Simulation summary

Formula; Space group; System; Method; Remark; Result
Al₆Cu₂RhPt₃; I4mm, no. 107; under biaxial strain of -2% in the (001) plane; DFT (PBEsol); -; "density of states within about 0.4 eV of the Fermi level 0.357 states/eV per atom; energy relative to the unstrained cell 5.278 meV/atom; mean in-plane stress, positive in tension -2.395 GPa"
Cu₂Sr₂SSeF₂; P4mm, no. 99; -; EV93; -; electron effective mass 0.37 m_e
Sn₂SrBaS₄; P2/m, no. 10; constrained to the BaSrSn₂Se₄ lattice; HSE06 hybrid DFT; -; calculated band gap 1.97 eV
AgLa₂P₂O; C2/m, no. 12; -; optB88-vdW; doubtful: the gap is so narrow that the bands may be inverted; hole mass (harmonic mean over directions) 0.640 m_e